Calculated properties

1. bare, unpassivated (100) TiN, C atom (bonded to 2 O and C) of intact adsorbed acetic acid, adsorption density 0.86 nm⁻²: RPBE ΔSCF on r2SCAN+rVV10 geometries (remark: its lab check passed, but had no case like this) C 1s binding energy (referenced to the Fermi level, calibrated to one measured line) 287.51 eV
2. a-InGaZnO (In:Ga:Zn = 3:1:2), O atom (bonded to 3 In and 1 Zn at 1.99 to 2.20 Å), undefected host, quenched structure no. 1: LAK on r2SCAN geometries (remark: such values missed their lab check; a learned potential made the glass) nuclear quadrupole coupling constant C_Q of ¹⁷O -1.76 MHz